Computed values

Calculations on Sc₃Au₄ (I4/mmm, tetragonal) with HSE06 yield a computed band gap of 0.00 eV.
In the lab, CaAu5 (AuBe5 type, F-43m) shows a band gap of 0 eV (a metal, no gap). Calculations on CaAu₅ (P6/mmm, hexagonal) with SCAN+rVV10 yield a computed band gap of 0.00 eV.